formula	symmetry	theory	theoretical direct band gap [eV]	theoretical band gap including spin-orbit coupling [eV]
C16H20N10O8Zn	P-1	HSE06	4.55	4.51